Task: estimate the DFT (r2SCAN) result for NaLi5Zn3S6 (P31m, trigonal).
Answer: magnetic moment 0.0 μ_B/atom

Q: What does r²SCAN+rVV10 give for LiNbRhIn (F-43m)?
A: The magnetic moment is 0.0 μ_B/atom.

Q: What does r²SCAN+rVV10 give for Ba2Y9P8 (R-3m) (remark: the magnetic order is undecided)?
A: The magnetic moment is 0.0 μ_B/atom.

Q: What does DFT (r2SCAN) give for LuY2Ga3O9 (P63cm, hexagonal)?
A: The magnetic moment is 0.0 μ_B/atom.

Task: estimate the r²SCAN+U result for HfV3O6 (P1, triclinic) (remark: the magnetic order is undecided).
Answer: magnetic moment 0.0 μ_B/atom

Task: estimate the r²SCAN+rVV10 result for Ag3CdIn4 (P1, triclinic).
Answer: magnetic moment 0.0 μ_B/atom

Task: estimate the PBE0 result for BaSr7Ac8Ga8Ti8O48 (F-43m, cubic).
Answer: magnetic moment 0.0 μ_B/atom

Q: What does DFT (r2SCAN) give for In6MoO12 (R3, rhombohedral)?
A: The magnetic moment is 0.0 μ_B/atom.

Task: estimate the hybrid DFT (HSE06) result for Tl2PdSe2 (Pbam).
Answer: magnetic moment 0.0 μ_B/atom

Task: estimate the DFT (r2SCAN) result for FeNi8 (C2/m).
Answer: magnetic moment 1.0 μ_B/atom

Q: What does DFT (r2SCAN) give for CoNiBe2 (Pmc21, orthorhombic)?
A: The magnetic moment is 0.0 μ_B/atom.

Task: estimate the r²SCAN+rVV10 result for CsPrMgS3 (Cmcm, orthorhombic) (remark: 4f moments left out).
Answer: magnetic moment 0.0 μ_B/atom